Formula & Symmetry & Theory & Bulk modulus [GPa] \\
\hline
NaLiHgF6 & P312, #149 & PET-MAD-S 1.6 (machine-learned potential) & 33 \\
CdSn2Se2Te & P3m1 & PET-OMAD-S (machine-learned potential) & 44 \\
CaLa2Ga3 & P4/mmm, #123 & HSE & 48 \\
Ti3ZnAl2 & Cmmm, #65 & PET-OMAD-S (machine-learned potential) & 108 \\